Calculated properties

Lu₂Bi₄O₉ in #12 by MACE-MPA-0 (machine-learned potential) → shear modulus (Hill average) 23.02 GPa, Young's modulus (Hill average) 63.28 GPa, Poisson's ratio (Hill average) 0.375, longitudinal speed of sound in a polycrystal 3.521 km/s, transverse speed of sound in a polycrystal 1.576 km/s, elastic Debye temperature 210.5 K
CaFeOTe in #63 by MACE-MPA-0 (machine-learned potential) → shear modulus (Hill average) 24.87 GPa, Young's modulus (Hill average) 64.91 GPa, highest zone-centre vibration of the computed cell 421.0 cm⁻¹, Poisson's ratio (Hill average) 0.305, longitudinal speed of sound in a polycrystal 4.330 km/s, transverse speed of sound in a polycrystal 2.293 km/s
BaFe2Ga5 in Immm by SevenNet-0 (machine-learned potential) → shear modulus (Hill average) 17.58 GPa, Young's modulus (Hill average) 44.54 GPa, Poisson's ratio (Hill average) 0.267, longitudinal speed of sound in a polycrystal 2.942 km/s, transverse speed of sound in a polycrystal 1.659 km/s, elastic Debye temperature 204.4 K
HfMnC in #189 by PET-OMat-S (machine-learned potential) → shear modulus (Hill average) 162.0 GPa, Young's modulus (Hill average) 400.1 GPa, elastic constant C11 465.6 GPa, elastic constant C12 156.5 GPa, elastic constant C13 148.7 GPa, elastic constant C33 427.0 GPa
NaHgS in #12, on the lattice of NaHgSe by DFT (PBEsol) → shear modulus (Hill average) 5.83 GPa, Young's modulus (Hill average) 14.85 GPa, Poisson's ratio (Hill average) 0.273, longitudinal speed of sound in a polycrystal 1.903 km/s, transverse speed of sound in a polycrystal 1.064 km/s
GaSeO in #1 by MACE-MPA-0 (machine-learned potential) (remark: doubtful) → shear modulus (Hill average) 22.83 GPa, Young's modulus (Hill average) 60.79 GPa, Poisson's ratio (Hill average) 0.331, longitudinal speed of sound in a polycrystal 4.136 km/s, transverse speed of sound in a polycrystal 2.077 km/s, elastic Debye temperature 268.5 K
CoCl₂ in #164 by optB88-vdW → shear modulus (Hill average) 12.14 GPa, Young's modulus (Hill average) 31.85 GPa, largest spin moment on one atom 2.507 μB, energy relative to the R-3m structure -2.49 meV/atom, Poisson's ratio (Hill average) 0.312 [measured: CoCl2 (rhombohedral, R-3m): ordered moment 3.1 μB (for Co, neutron diffraction)]
Ce2Rh3Al in R-3m, on the lattice of La2Rh3Al by MACE-MPA-0 (machine-learned potential) → shear modulus (Hill average) 35.23 GPa, Young's modulus (Hill average) 94.46 GPa, elastic constant C11 160.0 GPa, elastic constant C12 55.38 GPa, elastic constant C13 70.38 GPa, elastic constant C33 181.7 GPa
In₂Ga₃Al₃As₈ in #156 by PET-OMat-S (machine-learned potential) → shear modulus (Hill average) 33.18 GPa, Young's modulus (Hill average) 83.78 GPa, elastic constant C11 105.3 GPa, elastic constant C12 40.32 GPa, elastic constant C13 28.53 GPa, elastic constant C33 124.1 GPa
FeCuO₃ in #148 by DFT (PBEsol) → shear modulus (Hill average) 36.02 GPa, Young's modulus (Hill average) 101.6 GPa, largest spin moment on one atom 1.742 μB, Poisson's ratio (Hill average) 0.411, longitudinal speed of sound in a polycrystal 6.259 km/s, transverse speed of sound in a polycrystal 2.438 km/s
HgZnSeTe in #31 by PET-OMAD-S (machine-learned potential) → shear modulus (Hill average) 17.32 GPa, Young's modulus (Hill average) 46.36 GPa, Poisson's ratio (Hill average) 0.339, longitudinal speed of sound in a polycrystal 3.176 km/s, transverse speed of sound in a polycrystal 1.569 km/s, elastic Debye temperature 172.9 K
W₅Rh in #123, on the lattice of Cr5Rh by SevenNet-0 (machine-learned potential) → shear modulus (Hill average) 88.50 GPa, Young's modulus (Hill average) 255.5 GPa, elastic constant C11 748.4 GPa, elastic constant C12 712.0 GPa, elastic constant C13 724.9 GPa, elastic constant C33 1168 GPa
MgSbTe₂Br in #12, on the lattice of MgSbTe2I by DFT (PBEsol) → shear modulus (Hill average) 11.79 GPa, Young's modulus (Hill average) 29.07 GPa, Poisson's ratio (Hill average) 0.233, longitudinal speed of sound in a polycrystal 2.590 km/s, transverse speed of sound in a polycrystal 1.528 km/s
FeS in #187, on the lattice of TiS by PET-OMat-S (machine-learned potential) → shear modulus (Hill average) 41.90 GPa, Young's modulus (Hill average) 86.05 GPa, elastic constant C11 90.47 GPa, elastic constant C12 5.96 GPa, elastic constant C13 -15.86 GPa, elastic constant C33 145.9 GPa
W₂CrMn in #225, on the lattice of V2CrMn by MACE-MPA-0 (machine-learned potential) → shear modulus (Hill average) 136.6 GPa, Young's modulus (Hill average) 375.8 GPa, elastic constant C11 671.9 GPa, elastic constant C12 417.5 GPa, elastic constant C44 143.3 GPa, Poisson's ratio (Hill average) 0.375
ordered Hg₀.₇₅Zn₀.₂₅Se in #38 by Stillinger-Weber (force field) → shear modulus (Hill average) 21.16 GPa, Young's modulus (Hill average) 56.34 GPa, Poisson's ratio (Hill average) 0.332, longitudinal speed of sound in a polycrystal 3.315 km/s, transverse speed of sound in a polycrystal 1.664 km/s, elastic Debye temperature 185.9 K